compound & theory & remark & result \\
\hline
isolated W atom on free-standing monolayer 1H-MoS2 with one ring bounded by three vacant S columns & HSE06+rVV10 on r²SCAN+rVV10 geometries & the same calculation in r2SCAN+rVV10 missed its lab check; may not be converged & E_TS − E_free atom for penetration through the sheet -4.77 eV; energy at the through-sheet saddle point with respect to an adatom on the defect-free sheet -2.93 eV \\
one Mo atom on free-standing monolayer 1H-MoS2 with one S vacancy in the upper face, at 4% biaxial tension & r²SCAN+rVV10 & this method missed its lab check; the top is a crossing of two electronic states; a lower path may be missing & E_TS − E_free atom for penetration through the sheet -2.11 eV; E_f of the penetration transition state (μ_Mo = bulk Mo) 3.88 eV; energy at the through-sheet saddle point with respect to an adatom on the defect-free sheet -0.43 eV \\
single Ta atom on a pristine 2D GaSe sheet, one monolayer thick and freestanding & rev-vdW-DF2 on r²SCAN+rVV10 geometries & the same calculation in r2SCAN+rVV10 missed its lab check; the highest hop lies on one face, not in the crossing & E_TS − E_free atom for penetration through the sheet -1.30 eV \\
one Mo atom on free-standing monolayer 1T-ZrS2 with two S vacancies, one in each face and as close as they can be & RPBE on r²SCAN+rVV10 geometries & the same calculation in r2SCAN+rVV10 missed its lab check; may not be converged; includes a lasting relaxation of the sheet; the empty opening is metastable & E_TS − E_free atom for penetration through the sheet -2.25 eV; energy at the through-sheet saddle point with respect to an adatom on the defect-free sheet 1.37 eV \\
single Na atom on freestanding pristine monolayer 1T-HfSe2 & RPBE on r²SCAN+rVV10 geometries & the same calculation in r2SCAN+rVV10 missed its lab check; may not be converged & E_TS − E_free atom for penetration through the sheet 2.11 eV \\
isolated Na atom on defective free-standing ML 1T-ZrS2 (one V_S, upper S sublayer) & RPBE on r²SCAN+rVV10 geometries & the same calculation in r2SCAN+rVV10 missed its lab check & E_TS − E_free atom for penetration through the sheet 0.90 eV; energy at the through-sheet saddle point with respect to an adatom on the defect-free sheet 3.15 eV \\
one W atom on free-standing graphene with a four-atom vacancy (one C plus its three nearest neighbours removed) whose 6 rim atoms each carry one H & RPBE on r²SCAN+rVV10 geometries & the same calculation in r2SCAN+rVV10 missed its lab check & E_TS − E_free atom for penetration through the sheet -1.24 eV; energy at the through-sheet saddle point with respect to an adatom on the defect-free sheet -1.19 eV \\
single Re atom on S-deficient freestanding monolayer 1H-MoS2, one S atom removed from the top surface & r²SCAN+rVV10 & this method missed its lab check; a second code binds it more weakly & E_TS − E_free atom for penetration through the sheet -1.22 eV \\
single Hf atom on freestanding 1T-ZrS2 monolayer with two S vacancies at nearest sites on opposite faces & r²SCAN+rVV10 & this method missed its lab check; includes a lasting relaxation of the sheet; the empty opening is metastable & E_TS − E_free atom for penetration through the sheet -4.15 eV; E_f of the penetration transition state (μ_Hf = bulk Hf) 2.54 eV; energy at the through-sheet saddle point with respect to an adatom on the defect-free sheet 1.37 eV \\
single Ti atom on suspended pristine single-layer 1H-WSe2, 6% biaxial tension applied & rev-vdW-DF2 on r²SCAN+rVV10 geometries & the same calculation in r2SCAN+rVV10 missed its lab check; may not be converged; the highest hop lies on one face, not in the crossing & E_TS − E_free atom for penetration through the sheet -1.74 eV \\
single Zn atom on freestanding GaSe monolayer with one Se vacancy in the top Se layer & rev-vdW-DF2 on r²SCAN+rVV10 geometries & the same calculation in r2SCAN+rVV10 missed its lab check; may not be converged & E_TS − E_free atom for penetration through the sheet 0.94 eV; energy at the through-sheet saddle point with respect to an adatom on the defect-free sheet 1.05 eV \\
single Ti atom on freestanding GaS monolayer with one S vacancy in the top S layer & RPBE on r²SCAN+rVV10 geometries & the same calculation in r2SCAN+rVV10 missed its lab check & E_TS − E_free atom for penetration through the sheet -1.78 eV; energy at the through-sheet saddle point with respect to an adatom on the defect-free sheet -0.82 eV \\